Computed values

Task: estimate the r²SCAN result for ScZr3C2Te2 in P3m1.
Answer: real part of the relative permittivity at 633 nm 2.8 and imaginary part of the dielectric function at 633 nm 11

Task: estimate the r²SCAN result for RhMgSb in F-43m.
Answer: average imaginary part of the interband relative permittivity (800–2500 nm) 13

Q: What does r²SCAN give for Cu2NiCa in R-3m?
A: The Ni 3d electron count per atom (filled states) is 9.0, the nickel 3d band centre (filled states only, Fermi level at zero) is -1.43 eV, the Cu 3d electron count per atom (filled states) is 9.8 and the copper 3d band centre (filled states only, Fermi level at zero) is -3.20 eV.

Q: What does r²SCAN give for Y4IrSi3 in Pmm2?
A: The ⟨V_Bader⟩(Y) is 16.6 Å^3, the ⟨V_Bader⟩(Ir) is 31.6 Å^3 and the ⟨V_Bader⟩(Si) is 25.8 Å^3.

Task: estimate the r²SCAN result for Ca2ThH8 in Immm.
Answer: a-axis hole effective mass 0.34 mₑ, effective hole mass parallel to b 0.72 mₑ and effective hole mass along the crystallographic c axis 1.7 mₑ

Task: estimate the r2SCAN+rVV10 result for BiLi2CsI6 in R-3.
Answer: calculated min. direct gap (incl. SOC) 2.21 eV

Q: What does HSE give for RbNpV2O8 in C2/m?
A: The calculated band gap is 2.82 eV.

Task: estimate the r²SCAN result for AgMg2Ca8 in C2/m.
Answer: shear modulus G 8.8 GPa, modulus of elasticity in tension 23.2 GPa, ν 0.32, D_calc 2.03 g/cm3, K 22.1 GPa and universal anisotropy index A^U 0.62

Task: estimate the r2SCAN+rVV10 shifted to the HSE06 gap result for AgSmBaS3 in Cmcm.
Answer: refractive index n_a at 589 nm 2.62, refractive index for 589 nm light polarised parallel to the b-axis 2.54 and refractive index along the c axis at 589 nm 2.58

Q: What does r²SCAN give for Rh3Th in Pm-3m?
A: The E_f is -0.73 eV atom⁻¹.
In experiments on it, the formation enthalpy is -321.7 kJ/mol (cubic, 298 K).

Task: estimate the r²SCAN result for LaPd2Au3 in Imm2.
Answer: free-carrier plasma energy without interband screening 2.77 eV, minimum Drude plasma frequency over polarization directions 2.38 eV, first (lowest) plasmon energy 9.61 eV, solar absorptance at zero transmittance 44 %, T_vis of a 10 nm film 20 % and spectral width of the hyperbolic regime 0.00 eV

Task: estimate the r²SCAN result for W3NpTl2O12 in R-3m.
Answer: minimum tungsten–oxygen bond distance d_min 1.90 Å, minimum neptunium–oxygen bond distance d_min 2.23 Å and minimum thallium–oxygen bond distance d_min 2.77 Å